Calculated properties

At the RPBE ΔSCF on r²SCAN+rVV10 geometries level, a surface W atom (bonded to 10 W, and to Hf of the adsorbate; level with the adsorbate-free surface's top heavy atom; one of 2 alike) beside intact adsorbed HfCp(NMe2)3 on pristine tungsten (110) substrate (coverage 0.88 × 10¹⁴ cm⁻²) (remark: its lab check passed, but had no case like this; partly dissociated, with a bond stretched by over 18%) shows a core-level W 4f7/2 binding energy (from the Fermi level, calibrated to one measured line) of 30.92 eV and a core-level W 4f7/2 binding-energy shift (relative to the substrate's own line) of -0.47 eV.